Computed values

ScB<sub>2</sub>N<sub>3</sub> (space group P3m1, trigonal) / DFT-PBEsol / volume: 8.2 Å³/atom
HfZrTi<sub>2</sub>Re<sub>8</sub> (space group P3m1, trigonal) / PET-OMat-S (machine-learned potential) / volume: 16.9 Å³/atom